## the gas-phase dissociative electron attachment e⁻ + WCl5(thf) → WCl4(thf)⁻ + Cl, thf: tetrahydrofuran
B2GP-PLYP-D3(BJ)//ωB97X-D3(BJ) results
remark: not checked against measurements
thermodynamic threshold energy at 0 K: 1.14 eV

## hydroxylated tetragonal SrTiO3(001), SrO-ended, with 3.3 OH that bridge two Sr and 3.3 lattice OH per nm², band of the Ti-O stretch of OH bonded to two Sr and Ti (mixed with the symmetric Sr-O stretch of OH bonded to two Sr and Ti; skeletal bend at OH bonded to two Sr and Ti; 3 modes per cell), 1.2 nm² supercell
PBEsol results
remark: such values missed their lab check in r2SCAN+rVV10; the real surface's full reconstruction is left out; less sure, as it couples to atoms that were held
mean harmonic wavenumber weighted by IR intensity: 488 cm^-1

## abstraction reaction Cu(dmap)2 + CH$_3$ -> Cu(CH$_3$N(CH$_3$)CHCH(CH$_3$)O)(dmap) + CH$_4$ (gas phase), dmap: 1-dimethylamino-2-propoxide
ωB97X-D3(BJ) results
length of the reacting C–H bond in the first reactant: 1.10 Å
first-reactant Mayer bond order for the C–H bond that undergoes reaction: 0.90
q$_{Hirshfeld}$(Cu) in the first reactant: 0.57 e
q(C) at the reaction center of reactant 1 (Hirshfeld): -0.04 e

## bare Al(111) surface, C atom (in C6O5W; bonded to W, and to 3 Al of the surface) of reacted W(CO)6 (split into C6O5W (on Al) and O (on Al)), coverage = 0.91/nm2
r2SCAN on r2SCAN+rVV10 geometries results
remark: other products may be lower
net Bader charge of the carbon atom in the ground state: -2.46 e
C Bader charge (core-hole state, incl. hole charge): -2.25 e
gain in QTAIM electron population of the adsorbate due to the core hole (exaggerates the charge transfer): 0.74

## N interstitial close to the Si(001)/Si$_4$O$_5$N$_2$ interface, d = 1.5 Å into Si, interface 2, q = +1: bonded to 3 Si, q = -1: bonded to 2 Si, E$_F$ at VBM of Si, referenced to N$_2$ molecules
HSE06 results
remark: one site in one model; not checked against measurements
defect formation energy in charge state -1: 0.95 eV

## OH-covered a-SiO$_2$ with 4.1 OH sites per nm², reaction (O)2Si(SiCl3)Cl* + H2O → (O)2Si(SiCl3)(OH)* + HCl (co-reactant's ligand exchange; following O-H* + Si2Cl6 → O-Si(SiCl3)Cl2* + HCl and then O-H* + O-Si(SiCl3)Cl2* → (O)2Si(SiCl3)Cl* + HCl; the grafted Si is bonded to two O of the surface; SiCl3 = trichlorosilyl), 1.45 nm² surface cell
transition-state theory on HSE06-D3(BJ)//r2SCAN+rVV10 with a CCSD(T) cluster correction results
remark: r2SCAN+rVV10 missed its lab check on barriers; a higher saddle may lie on the way; one patch of a glass that a learned potential made
log_10 k(300 °C) for barrier crossing by the adsorbed reactant (k in s⁻¹): 3.6
log_10 k(400 °C) for barrier crossing by the adsorbed reactant (k in s⁻¹): 4.7

## HfSiO4 [I41/amd], N on O's site next to Si on Hf's site, in its lowest form at each charge
r2SCAN results
remark: the supercell may bias an open shell's anisotropy; not checked against measurements
slope of the defect formation energy versus biaxial strain in the (001) plane (tensile positive) for charge state 0: 408 meV/%
minimum ∂E$_{form}$/∂ε over orientations, uniaxial tension along [100] with lateral relaxation, charge state 0: 167 meV/%
rate of change of the formation energy with uniaxial-stress tensile strain along [100], q = 0, highest value over orientations: 220 meV/%

## SiC [P6$_3$mc, hexagonal], wurtzite phase, under uniaxial tensile stress in the [2$\bar{1}$$\bar{1}$0] direction
r2SCAN results
small-strain Young's modulus: 512 GPa

## amorphous InZnO_x (In/Zn = 1/1), O atom (neighbours Zn at 1.95 Å (which has 4 O), Zn at 2.00 Å (4 O), Zn at 2.02 Å (4 O), In at 2.13 Å (5 O)), pristine, quenched model 7, 1 eV broadening, energies calibrated against the measured ZnO peak
LAK with a full core hole on r2SCAN geometries results
remark: not checked against measurements; a learned potential made the glass
peak absorption cross section at the oxygen K edge (1st peak out of 3): 0.99 Mb
X-ray absorption cross-section σ at the 2nd of 3 O K-edge peaks: 0.77 Mb
O K-edge absorption cross section at the 3rd of 3 peaks: 0.44 Mb

## amorphous Ga-Zn oxide (Ga:Zn = 1:1), Zn atom (bonded to 4 O; 3.03 Å from the defect) at interstitial H (charge +1; as a hydroxyl; nearest metals Ga at 2.3 Å, Ga at 2.3 Å, Zn at 2.4 Å, Ga at 2.7 Å and Zn at 3.0 Å)
LAK on r2SCAN geometries results
remark: such values missed their lab check; a learned potential made the glass; includes a lasting rearrangement of the glass; the sign means little, as η is near 1
⁶⁷Zn quadrupolar coupling constant C_Q: 20.6 MHz

## structurally amorphous Ti$_{48}$Al$_{12}$N$_{40}$, melt-quench model
PBEsol results
remark: a learned potential made the glass
density of states at the Fermi level: 0.52 states/(eV atom)

## reaction AlCpI2* → AlI2* + (Cp)* on Al/Rh-terminated RhAl(110)
optB88-vdW//rev-vdW-DF2 results
remark: the same calculation in rev-vdW-DF2 missed its lab check; the barrier may be far too high, as the path may not begin at the reactant's lowest pose; only an estimate, as no saddle converged
transition-state level on the energy profile, with the gas-phase reactant as zero: -2.64 eV

## β-Si3N4(0001) with 6.0 NH2 and 6.0 NH per nm², band of the symmetric C-H stretch of CH3 bonded to N (mixed with the C-H stretch of CH2 bonded to C and N; one mode per cell) at the reacting site before the step N-Hf(NH2)(NEtMe)2* + NH3 → N-Hf(NH2)2(NEtMe)* + HNEtMe (earlier: Hf(NEtMe)4 binds at N-H and loses NEtMe as HNEtMe, then NH3 replaces the grafted group's NEtMe with NH2, releasing HNEtMe), 1.5 nm² cell
r2SCAN+rVV10 results
remark: such values missed their lab check in r2SCAN+rVV10
harmonic wavenumber: 2920 cm^-1
anharmonic frequency (Morse estimate): 2780 cm^-1

## monoclinic ZrO$_2$, Y dopant on a Zr site, spin magnetic moments of 1 and 0 μB in charge states 0 and -1, respectively
HISS + one-dimensional multiphonon theory with HSE06 coupling results
remark: the same atoms are lower as another defect; the host also self-traps holes; from an extrapolated curve; near or past the s-wave limit, so it only shows fast capture; such values missed their lab check badly, and real capture can be far faster
direct multiphonon-emission cross section for valence-band hole capture at room temperature, q = -1: 1.1e-12 cm²

## amorphous indium gallium zinc oxide with an atomic ratio of In:Ga:Zn = 1:4:1, H atom (neighbours Ga at 1.57 Å (which has 4 O); nearest O at 2.34 and 2.44 Å) at interstitial H (charge -1; as H on metal; nearest metals Ga at 1.6 Å, Zn at 2.4 Å, Ga at 2.8 Å, Zn at 2.9 Å and Ga at 3.0 Å)
LAK on r2SCAN geometries results
remark: such values missed their lab check, which had only other elements; a learned potential made the glass; usually not the lowest form at this charge
²H C_Q: 0.071 MHz
EFG tensor asymmetry: 0.05

## cleavage of the Ge–Se bond by HBr in water for the GeH$_2$(OH)-SeGeH$_3$ cluster model of GeSe, 3 more waters included explicitly, 1 mol dm⁻³ etchant with its components already associated, proceeds directly with no adduct
r2SCAN-D4/SMD//B3LYP-D4 results
remark: this method missed its lab check; the vibrations don't confirm a saddle
activation free energy at 25 °C (largest rise from the reactants or any earlier minimum): 66.8 kJ/mol
log10 of the per-bond transition state theory rate in s⁻¹ at 25 °C with 1 M preformed etchant complex: 1.1

## Ni/Cu(110) (single adatom)
PBEsol results
remark: the same calculation in r2SCAN+rVV10 missed its lab check on metal adatoms
E$_{ad}$, free-atom reference (negative for exothermic adsorption): -4.474 eV

## Cu$_3$Al [Pmmn, orthorhombic], free-standing 0.94 nm diameter [100] nanowire, with a the shorter of a and b, 24 atoms per period, composition Al$_6$Cu$_{18}$
PBEsol on rescaled r2SCAN geometries results
remark: this method missed its lab check on elements' work functions
work function: 4.47 eV

## amorphous HfO$_2$ film on amorphous In$_3$GaZn$_2$O$_8$, In atom (bonded to 5 O at 2.00 to 2.28 Å; 3.6 Å from the defect's centre; 2.9 Å into the amorphous In3GaZn2O8 from the interface) at N on O's site with added H (charge +5; spin moment 1 μB; 1.8 Å into the amorphous In3GaZn2O8 from the interface) in a stack
PBEsol ΔSCF on HSE06 geometries results
remark: atoms' shifts narrowly missed their lab check; one small model of the interface; the mean of any spin-split line; includes a wider rearrangement of the stack; atoms move off their sites
E$_B$(In 3d, with defect) − E$_B$(In 3d, same atom without defect): 0.90 eV

## adsorbate reaction SiCl* + H* ⟶ HCl* + Si* on the (100) surface of rhodium
rev-vdW-DF2 results
remark: this method missed its lab check; the path's real top is probably higher; probably too high; only an estimate, as no saddle converged; a reactant or product has no intact minimum
E$_{TS}$ − E$_{IS}$, with the reactants adsorbed separately as the initial state: 1.80 eV

## interface-adjacent O vacancy for o-Hf$_{0.5}$Zr$_{0.5}$O$_2$(100) on a-Al$_2$O$_3$, 5.9 Å into the orthorhombic Hf0.5Zr0.5O2 from interface 1, total charge 0, reaction: among the atoms of the O vacancy + H2, a step that breaks Zr-H and Hf-H and forms Hf-H
HISS results
remark: one path at one site in one model; the start was held apart, and is no minimum; not checked against measurements
energy change from the isolated neutral site and gaseous H$_2$ to the initial state: -0.33 eV

## amorphous indium gallium zinc oxide with an atomic ratio of In:Ga:Zn = 10:1:1, H atom (of a hydroxyl; nearest O at 0.977 and 1.91 Å; its O has In at 2.23 Å (which has 6 O), In at 2.26 Å (6 O), In at 2.48 Å (6 O)) at interstitial H (charge -1; as a hydroxyl; nearest metals In at 2.4 Å, In at 2.7 Å, In at 2.8 Å, Ga at 2.9 Å and In at 3.4 Å)
r2SCAN results
remark: such values missed their lab check, which had only other elements; a learned potential made the glass; the structure isn't a minimum in HSE06; it may ionize in a larger cell; metals trap two of the electrons, and in HSE06 such forms are almost never as stable as charge +1; includes a lasting rearrangement of the glass
²H C_Q: 0.261 MHz
EFG tensor asymmetry: 0.03

## diamond cubic Si [Fd-3m], Ge on Si's site next to interstitial N, net spin 1 μB at charge 0 and 0 μB at charge -1, in a metastable form at charge 0
DD-r2SCAN results
remark: such values missed their lab check
E$_{em}$^vert (e⁻ capture, initial q = 0): 0.67 eV
E$_{opt}$ (vertical), electron photoionization to the conduction band from charge -1: 0.93 eV
photon energy of vertical emission on hole capture at charge -1, if radiative: 0.21 eV
vertical photoionization energy for hole emission from charge state 0: 0.48 eV

## bare Ta(110) surface, C atom (in C6H18HfN3; bonded to 3 H and N; C-N 1.47 Å; one of 5 alike) of the adsorbed product of the step Hf(NMe2)4 → Hf(NMe2)3* + NMe2*, coverage = 0.81/nm2
r2SCAN ΔSCF on r2SCAN+rVV10 geometries results
remark: not checked against measurements; the product may have lower forms
core-level C 1s binding-energy shift (relative to C bonded to 3 H and N in gaseous Hf(NMe2)4, a mean over 8 such atoms, after adding the adsorbate-free surface's work function): -0.33 eV
initial-state part of the C 1s shift (relative to C bonded to 3 H and N in gaseous Hf(NMe2)4, a mean over 8 such atoms, after adding the adsorbate-free surface's work function): 1.94 eV
final-state (screening) part of the C 1s shift (relative to C bonded to 3 H and N in gaseous Hf(NMe2)4, a mean over 8 such atoms, after adding the adsorbate-free surface's work function): -2.27 eV

## thermal ALD of Pt on Pt(111) from Pt(CH3)3Cp, then O2, then NH3, doses: 10 Pa for 2 s then 100 Pa for 10 s then 100 Pa for 10 s, with 5 s purges
a mean-field microkinetic model on optB88-vdW//rev-vdW-DF2 (worse than guessing on published processes) results
remark: this model missed its lab check; the precursor already loosens a ligand as it lands; the model has no sink for the precursor's carbon, so any that stays limits growth
lower limit of the ALD temperature window (scanned from 50 to 400 °C): 200 °C

## amorphous InGaO_x (In/Ga = 2/1), O atom (bonded to 3 In and 1 Ga at 1.83 to 2.36 Å), defect-free, melt-quenched sample 7
LAK on r2SCAN geometries results
remark: such values missed their lab check; a learned potential made the glass
¹⁷O quadrupolar coupling constant C_Q: 4.04 MHz

## the reaction Al(CH3)3* → Al(CH3)2* + CH3* on Al-terminated Al3Ta(110) precovered with 15.1 F per nm², 1.4 nm² cell
r2SCAN+rVV10//rev-vdW-DF2 results
remark: the same calculation in rev-vdW-DF2 missed its lab check on clean surfaces' barriers; the surface itself rearranges; the layer rearranges into a lower form than its reference; the layer has a lower arrangement that the search missed; counts from the reactant's rearranged layer; the top may be too high, as its layer is in a higher form than the reactant's; the search may have missed a lower arrangement of the layer; may include a further rebuilding of the surface; the path may rise further; only an estimate, as no saddle converged
E$_a$ from the adsorbed reactant: 0.70 eV

## gaseous Nb(OH)(OiPr)2, name: hydroxodiisopropoxoniobium
ωB97M-V//ωB97X-D3(BJ) results
remark: not checked against measurements; a ground state's spin is unsure
adiabatic electron affinity (AEA): 0.14 eV

## ordered In$_{0.5}$Al$_{0.5}$P [P$\bar{4}$m2, tetragonal], Pd dopant on an Al site
r2SCAN results
remark: this charge state isn't settled
nearest-neighbor Pd-P distance (charge state +1): 2.32 Å
Pd off-site displacement, q = +1: 0.24 Å
nearest-neighbor Pd-P distance (charge state 0): 2.33 Å
Pd off-site displacement, q = 0: 0.22 Å
nearest-neighbor Pd-P distance (charge state -1): 2.37 Å
Pd off-site displacement, q = -1: 0.01 Å

## Ti on a Si site at the Σ5 (210)[001] symmetric tilt grain boundary of CaF2-type NiSi$_2$, solute coverage of one atom per 1.30 nm²
PBEsol results
remark: not checked against measurements; the fracture surfaces are metastable; the cut leaves faces that lie above the crystal's plain ones
change in ideal work of separation per segregant atom, Rice-Wang thermodynamic model, segregant at its most favourable site on either fracture surface (negative if embrittling): 0.26 eV

## ZrCl$_4$ on clean Ru(10$\bar{1}$0), non-dissociative adsorption, θ = 1.09 nm⁻²
r2SCAN+rVV10 results
remark: this method missed its lab check
adsorption energy (negative if bound): -4.73 eV

## amorphous InGaO_x (In/Ga = 3/1), In atom (bonded to 6 O; 3.59 Å from the defect) at an O vacancy (charge +2; the missing O was bonded to 2 In and 2 Ga; nearest metals Ga at 2.0 Å, Ga at 2.1 Å, In at 2.6 Å, In at 2.7 Å and In at 3.6 Å)
r2SCAN results
remark: such values missed their lab check, which had only other elements; a learned potential made the glass; the sign means little, as η is near 1
quadrupole coupling constant C_Q of ¹¹⁵In: -128 MHz
EFG tensor asymmetry: 0.92